| crystal | symmetry | theory | volume [Å3/atom] |
|---|---|---|---|
| Ti-Ag-Al compound Ti2AgAl8 | P4/mmm, #123 | DFT-PBEsol | 16 |